DFT results

crystal  case  method  remark  result
amorphous SiO₂ structure of typical density obtained via bond-switching moves  one H2 molecule, in the ring of 7 Si and 7 O forming one cell's limiting constriction, whose centre lies 2.39 Å from the nearest atom of the undistorted network, shortest contact 2.39 Å for H···O  rev-vdW-DF2 on r²SCAN+rVV10 geometries  the same calculation in r2SCAN+rVV10 missed its lab check on average over such films; the glass is a bond-switching model  Ea for permeation (highest transition state on the easiest route through the glass vs. the free gas) 0.20 eV; diffusion barrier (highest point on the lowest-barrier path through the glass, relative to the lowest-energy site) 0.35 eV
porous organosilicate glass (SiCOH) with a CH3:Si ratio of 2:3 (Si₂₇C₁₈O₄₅H₅₄ model)  one Xe atom, bottleneck geometry for a single cell: centre to nearest atom of the empty glass 2.54 Å, shortest guest–glass separation Xe···H 2.84 Å  r²SCAN on r²SCAN+rVV10 geometries  not checked against measurements; the glass is a bond-switching model  Ea for permeation (highest transition state on the easiest route through the glass vs. the free gas) 0.20 eV; diffusion barrier (highest point on the lowest-barrier path through the glass, relative to the lowest-energy site) 0.26 eV
amorphous Si₂₈B₂₄N₅₄C₈H₁₀ cell representing SiBCN with 8 at.% H  one N2 molecule, at one cell's bottleneck, in a ring of 3 Si, 2 B, 1 C and 4 N atoms, centred 1.17 Å from the nearest atom of the undisturbed glass, closest contact N to N 2.26 Å  r²SCAN+rVV10  not checked against measurements; the glass is a bond-switching model; for the intact gas, which may also react with the glass; counted from a lower form of the glass  Ea for permeation (highest transition state on the easiest route through the glass vs. the free gas) 4.11 eV; diffusion barrier (highest point on the lowest-barrier path through the glass, relative to the lowest-energy site) 4.32 eV; ZPE-corrected minus uncorrected permeation barrier 0.08 eV
Si₃₆O₇₅H₆ model of amorphous SiO₂ with a 1:6 OH-to-Si ratio  one H2 molecule, one supercell's bottleneck, ring window of 10 Si + 10 O atoms, centered 1.65 Å from the nearest atom of the guest-free host, minimum contact distance d(H–H) = 2.01 Å  r²SCAN on r²SCAN+rVV10 geometries  not checked against measurements; the glass is a bond-switching model  Ea for permeation (highest transition state on the easiest route through the glass vs. the free gas) 0.52 eV; diffusion barrier (highest point on the lowest-barrier path through the glass, relative to the lowest-energy site) 0.56 eV
hydrogenated amorphous silicon carbonitride (SiCN:H) with 21% H (modelled as Si46N32C26H28)  one CH4 molecule, at one cell's bottleneck, in a ring of 7 Si, 2 C and 5 N atoms, centred 0.42 Å from the nearest atom of the undisturbed glass, closest contact H to Si 1.86 Å  r²SCAN on r²SCAN+rVV10 geometries  not checked against measurements; the glass is a bond-switching model; bonds of the glass change; for the intact gas, which may also react with the glass  Ea for permeation (highest transition state on the easiest route through the glass vs. the free gas) 7.03 eV; diffusion barrier (highest point on the lowest-barrier path through the glass, relative to the lowest-energy site) 6.83 eV
amorphous Si₄₄N₆₂H₂₆ (a model of SiN:H at 20 at.% H concentration)  one H2 molecule, one supercell's bottleneck, ring window of 10 Si + 10 N atoms, centered 1.52 Å from the nearest atom of the guest-free host, minimum contact distance d(H–H) = 1.73 Å  r²SCAN+rVV10  not checked against measurements; the glass is a bond-switching model  Ea for permeation (highest transition state on the easiest route through the glass vs. the free gas) 0.60 eV; diffusion barrier (highest point on the lowest-barrier path through the glass, relative to the lowest-energy site) 0.67 eV; ZPE-corrected minus uncorrected permeation barrier 0.15 eV
organosilicate glass (SiCOH) with CH2 as a quarter of its bridges (modelled as Si32C16O48H32)  one Ar atom, at one cell's bottleneck, in a ring of 10 Si, 3 C and 7 O atoms, centred 1.68 Å from the nearest atom of the undisturbed glass, closest contact Ar to H 2.31 Å  r²SCAN+rVV10  not checked against measurements; the glass is a bond-switching model  Ea for permeation (highest transition state on the easiest route through the glass vs. the free gas) 1.09 eV; diffusion barrier (highest point on the lowest-barrier path through the glass, relative to the lowest-energy site) 1.36 eV; ZPE-corrected minus uncorrected permeation barrier 0.02 eV
hydrogenated amorphous silicon (a-Si:H) containing 10% hydrogen (H₁₂Si₁₀₈ supercell)  one Ar atom, one simulation cell's bottleneck, ring of 11 Si atoms, centered 0.77 Å from the closest atom of the pristine glass, closest contact Ar···H = 2.27 Å  r²SCAN on r²SCAN+rVV10 geometries  not checked against measurements; a learned potential made the glass  Ea for permeation (highest transition state on the easiest route through the glass vs. the free gas) 3.22 eV; diffusion barrier (highest point on the lowest-barrier path through the glass, relative to the lowest-energy site) 2.41 eV
hydrogen-free a-SiOC containing 9 at.% carbon (Si₄₂C₁₀O₆₄ cell)  one triplet O2 molecule, at the bottleneck of one cell, ring of 10 Si, 1 C and 9 O atoms, centered 2.35 Å from the nearest atom of the unperturbed glass, shortest contact O–O 2.49 Å  rev-vdW-DF2 on r²SCAN+rVV10 geometries  not checked against measurements; the glass is a bond-switching model; the search can miss sites where the gas takes an electron or reacts  Ea for permeation (highest transition state on the easiest route through the glass vs. the free gas) 0.49 eV; diffusion barrier (highest point on the lowest-barrier path through the glass, relative to the lowest-energy site) 0.78 eV
7 at.% F-doped silica glass (SiOF) modeled as Si₃₆F₈O₆₈  one Ar atom, in the ring of 11 Si and 11 O forming one cell's limiting constriction, whose centre lies 2.1 Å from the nearest atom of the undistorted network, shortest contact 2.78 Å for Ar···O  PBE0-D3(BJ) on r²SCAN+rVV10 geometries  not checked against measurements; the glass is a bond-switching model  Ea for permeation (highest transition state on the easiest route through the glass vs. the free gas) 0.76 eV; diffusion barrier (highest point on the lowest-barrier path through the glass, relative to the lowest-energy site) 0.97 eV
amorphous Al₂O₃ network  one He atom, in the ring of 4 Al and 4 O forming one cell's limiting constriction, whose centre lies 1.82 Å from the nearest atom of the undistorted network, shortest contact 1.96 Å for He···O  r²SCAN on r²SCAN+rVV10 geometries  not checked against measurements; a learned potential made the glass  Ea for permeation (highest transition state on the easiest route through the glass vs. the free gas) 2.05 eV; diffusion barrier (highest point on the lowest-barrier path through the glass, relative to the lowest-energy site) 1.94 eV
amorphous Al₃O₃N network  one He atom, guest in the ring of 4 Al, 1 N and 3 O forming one cell's bottleneck, centered 1.7 Å from the nearest atom of the guest-free glass, with a closest He–Al contact of 1.87 Å  rev-vdW-DF2 on r²SCAN+rVV10 geometries  not checked against measurements; a learned potential made the glass  Ea for permeation (highest transition state on the easiest route through the glass vs. the free gas) 1.92 eV; diffusion barrier (highest point on the lowest-barrier path through the glass, relative to the lowest-energy site) 1.54 eV
amorphous carbon-doped silicon oxide (SiCOH) with a methyl/Si molar ratio of one third (represented by Si₃₀C₁₀O₅₅H₃₀)  one Cl2 molecule, bottleneck geometry for a single cell: centre to nearest atom of the empty glass 1.52 Å, shortest guest–glass separation Cl···H 2.46 Å  r²SCAN+rVV10  not checked against measurements; the glass is a bond-switching model; a lower path may be missing  Ea for permeation (highest transition state on the easiest route through the glass vs. the free gas) 0.45 eV; diffusion barrier (highest point on the lowest-barrier path through the glass, relative to the lowest-energy site) 0.95 eV; ZPE-corrected minus uncorrected permeation barrier 0.03 eV
PSG with a 1:8 P:Si atomic ratio (modeled as Si₃₂P₄O₇₄)  one H2 molecule, one amorphous cell, at its Si9P1O10 ring bottleneck, nearest atom 2.29 Å from the center in the gas-free matrix, minimum penetrant–matrix distance H–O 2.24 Å  r²SCAN on r²SCAN+rVV10 geometries  not checked against measurements; the glass is a bond-switching model  Ea for permeation (highest transition state on the easiest route through the glass vs. the free gas) 0.35 eV; diffusion barrier (highest point on the lowest-barrier path through the glass, relative to the lowest-energy site) 0.40 eV
amorphous Si₄₀O₄₀N₁₈C₁₀H₁₄ cell representing SiOCN with 11 at.% H  one Ar atom, at the bottleneck in one glass model, encircled by 9 Si, 2 C, 4 N and 3 O atoms, centred 1.92 Å from the closest atom of the undistorted host, tightest contact 2.41 Å from guest Ar to host H  PBE0-D3(BJ) on r²SCAN+rVV10 geometries  not checked against measurements; the glass is a bond-switching model  Ea for permeation (highest transition state on the easiest route through the glass vs. the free gas) 1.16 eV; diffusion barrier (highest point on the lowest-barrier path through the glass, relative to the lowest-energy site) 1.43 eV
organosilicate glass (SiCOH) with CH3/Si = 1 (Si₂₂C₂₂O₃₃H₆₆ model)  one H2 molecule, at the bottleneck of one simulation cell, centered 1.74 Å from the nearest atom of the unperturbed glass, shortest guest–host contact H···H 2.20 Å  r²SCAN on r²SCAN+rVV10 geometries  not checked against measurements; the glass is a bond-switching model  Ea for permeation (highest transition state on the easiest route through the glass vs. the free gas) 0.14 eV; diffusion barrier (highest point on the lowest-barrier path through the glass, relative to the lowest-energy site) 0.17 eV